Calculated properties

Task: estimate the B3PW91 result for ZnAlNO (space group #26).
Answer: calculated E_g (direct) 4.188 eV

Q: What does mTASK give for Ga3Al4P7 (space group #119)?
A: The calculated band-gap energy is 2.74 eV.

Task: estimate the MACE-MPA-0 (machine-learned potential) result for MgAg2SiTe4 (space group #121) (remark: without LO-TO splitting).
Answer: top zone-centre optical mode 316 cm⁻¹

Task: estimate the r²SCAN result for YRu2GaSi (space group I4mm).
Answer: electrical resistivity at 300 K 42.8 μΩ·cm

Q: What does HSE06 give for Hg2Mg3ZnS4Se2 (space group Pm)?
A: The density ρ is 4.685 g/cc, the ⟨d_NN⟩ is 2.480 angstrom, the lattice parameter a is 7.110 angstrom, the unit cell dimension b is 4.100 angstrom, the c is 10.31 angstrom and the lattice parameter β (conventional cell) is 103.3 degrees.

Q: What does HSE06 give for MgCd2O3 (space group #164) (biaxially strained by -0.75% in the (0001) plane)?
A: The calculated band-gap energy is 2.07 eV.

Task: estimate the r²SCAN result for In4P2AsSb (space group #156).
Answer: lowest zone-center optical phonon frequency (negative if imaginary) 32.08 cm⁻¹

Task: estimate the LDA result for NbAs (space group #109) (biaxially strained by +2% in the (110) plane).
Answer: strain energy 16.45 meV per atom and mean biaxial stress (tension positive) 7.571 GPa

Q: What does r²SCAN+SOC give for NbCu3 (space group #194)?
A: The density of states within about 0.2 eV of the Fermi energy is 0.890 states/eV per atom.

Task: estimate the GGA-PBEsol result for MoNi2Al (space group #123) (+3% shear deformation between [110] and [001]).
Answer: density of states within about 0.2 eV of the Fermi energy 0.768 states/eV per atom, ⟨v_F⟩ 3.852 10⁵ m/s, strain energy 5.391 meV per atom and shear stress 4.739 GPa

Q: What does PET-MAD-S 1.6 (machine-learned potential) give for V6N (space group P-31m)?
A: The volume per atom is 12.4 Å3/atom.

Q: What does PET-MAD-S 1.6 (machine-learned potential) give for Ra2AuInO4 (space group #123) (biaxially strained by +1.5% in the (110) plane)?
A: The lowest zone-center optical phonon frequency (negative if imaginary) is 36.42 cm⁻¹.